At the HISS level, Zn2CdMgS4 [P-42m] shows a calculated lowest direct bandgap of 3.695 eV.

According to r2SCAN+D3(BJ), SnNaAs [P6_3mc] has an E_f of -0.4 eV/atom.

According to PET-OMat-S (machine-learned potential), AuV2 [C2/m] has a B0 of 156 GPa.

According to PET-OMAD-S (machine-learned potential), Nb2Ta2Zr [C2/m] has an E_f of 0.1 eV/atom.

According to DFT (PBEsol), ZnMgCdTe3 [Cc] has an average high-frequency dielectric constant of 7.631 and a static refractive index n(0) averaged over directions of 2.763.

At the HSE06 hybrid DFT level, Sn2YMg [P4/mmm] shows a calculated bandgap of 0.0 eV.

According to HSE06 hybrid DFT, BaCa3H4N4 [I4mm] has a calculated bandgap of 2.9 eV.

According to r2SCAN meta-GGA, GeSi3O8 [P2/m] (remark: without LO-TO splitting) has an ω_max(Γ) of 972 1/cm.

According to vdW-DF-C09, YPd2Ge2 [I4/mmm] (+1% uniaxial strain along [100]) has a near-Fermi-level density of states (DOS, window half-width ≈ 0.2 eV) of 0.499 states/eV per atom, a total energy per atom referenced to zero strain of 0.220 meV per atom and a uniaxial stress (tension positive) of 0.849 GPa.

According to PET-OMAD-S+D3(BJ) (machine-learned potential), CuF3 [R-3c] (+1.2% biaxial strain in the (10-10) plane) has a mean atomic volume of 12 A^3/atom.

At the evGW0@r2SCAN level, SbF3 [Ama2] shows a calculated lowest direct bandgap of 7.897 eV.

According to B1WC, MoCs2O2S2 [C2/c] (biaxially strained by -3.6% in the (001) plane) has a calculated lowest direct bandgap of 3.403 eV.